DD-PBE0 on HSE06 geometries run on 4H-SiC, Sc_Si–Cl_C center, 4H polytype, charge -1, spin 1/2, on the hexagonal site of C and the quasi-cubic site of Si, about C1 symmetry, nucleus: C with 4 Si at 1.86 to 1.90 Å, 4.37 Å from the atom with the most spin finished: ¹³C Fermi contact term a = 30.1 MHz, ¹³C anisotropic hyperfine parameter b (A∥ = a + 2b) = 0.90 MHz, net spin within the atom's Voronoi cell = 0.013 electrons
HSE06 hybrid DFT run on C in Fd-3m, Ni on C's site, charge +1, spin 1/2, about C2v symmetry, nucleus: C with 4 C at 1.52 to 1.56 Å, 2.47 Å from the atom with the most spin, mean of 4 alike finished: ¹³C Fermi contact term a = -10.2 MHz, ¹³C anisotropic hyperfine parameter b (A∥ = a + 2b) = 0.74 MHz, net spin within the atom's Voronoi cell = -0.002 electrons, s-projected spin magnetization within the atom's PAW sphere = -0.002 electrons, local p-channel spin population (PAW-sphere projection) = -0.005 electrons